Calculated properties

Task: estimate the revPBE result for the hafnium zirconium titanium nitride HfZrTiN$_3$ (space group P3m1) (-3% biaxial strain in the (0001) plane).
Answer: theoretical band gap 0.0 eV